{"compound": "orthorhombic tridymite (SiO2)", "space_group": "C2221, orthorhombic", "system": "uniaxially strained by +4.5% along [010], zero transverse strain", "method": "GGA-PBEsol", "mean nearest-neighbour (NN) spacing [Å]": 1.617, "distance from silicon to the closest atom in its first coordination shell [Å]": 1.614, "longest center-to-vertex distance in the Si coordination polyhedron [Å]": 1.624}
{"compound": "Cu", "method": "GGA-PBEsol", "mean nearest-neighbour (NN) spacing [Å]": 2.516, "unit-cell parameter a [Å]": 3.558, "average Cu-site bond length (12 nearest neighbors) [Å]": 2.516, "observed": "a = 3.61 Å (cubic)"}
{"compound": "Zr5C2N3", "space_group": "R-3m, rhombohedral", "system": "-2.25% biaxial (0001) strain at constant perpendicular cell length", "method": "GGA-PBE", "mean nearest-neighbour (NN) spacing [Å]": 2.276, "distance from nitrogen to the closest atom in its first coordination shell [Å]": 2.262, "longest center-to-vertex distance in the N coordination polyhedron [Å]": 2.314}
{"compound": "LaYTi2O6", "space_group": "Pm, monoclinic", "system": "lattice parameters set to LaYSc2O6 values", "method": "GGA-PBE", "mean nearest-neighbour (NN) spacing [Å]": 2.070, "Ti-site bond distance averaged over the first neighbor shell [Å]": 2.139}
{"compound": "Pb2CaI6", "space_group": "P3m1, trigonal", "system": "+1.5% biaxial (0001) strain at constant perpendicular cell length", "method": "PBE+D3(BJ)", "mean nearest-neighbour (NN) spacing [Å]": 3.214, "distance from iodine to the closest atom in its first coordination shell [Å]": 3.152, "longest center-to-vertex distance in the I coordination polyhedron [Å]": 3.245}
{"compound": "PdNiGe2", "space_group": "Pmn21", "system": "+3.6% biaxial strain in the (001) plane, other dimensions held", "method": "GGA-PBE", "mean nearest-neighbour (NN) spacing [Å]": 2.482, "distance from palladium to the closest atom in its first coordination shell [Å]": 2.473, "longest center-to-vertex distance in the Pd coordination polyhedron [Å]": 3.058}
{"compound": "purple plague (AuAl2)", "space_group": "Fm-3m, cubic", "system": "uniaxially strained by +1.6% along [001], zero transverse strain", "method": "GGA-PBE", "mean nearest-neighbour (NN) spacing [Å]": 2.637, "distance from aluminum to the closest atom in its first coordination shell [Å]": 2.637, "longest center-to-vertex distance in the Al coordination polyhedron [Å]": 2.637}
{"compound": "NbWTe4", "space_group": "P-6m2, hexagonal", "system": "uniaxially strained by +3.6% along [1-100], zero transverse strain", "method": "rev-vdW-DF2", "mean nearest-neighbour (NN) spacing [Å]": 2.777, "distance from niobium to the closest atom in its first coordination shell [Å]": 2.799, "longest center-to-vertex distance in the Nb coordination polyhedron [Å]": 2.820}